Computed values

We ran GGA-PBEsol on In₃AsSb₂ (Imm2) (under uniaxial strain of +0.75% in the [100] direction) and found that its E_strain is 0.319 meV per atom and its uniaxial tensile stress (negative in compression) is 0.388 GPa.